Calculated properties

tetragonal GeS2 (I-42d) | r2SCAN, of the electrons alone, at long wavelengths | optical anisotropy Δn: 0.052 | optical refractive index: 2.350; vs expt.: GeS2 (amorphous): refractive index 2.2 (at 589 nm)
AgSnBSe4 (I-4, tetragonal) | r2SCAN, of the electrons alone, at long wavelengths | optical anisotropy Δn: 0.021 | optical refractive index: 2.867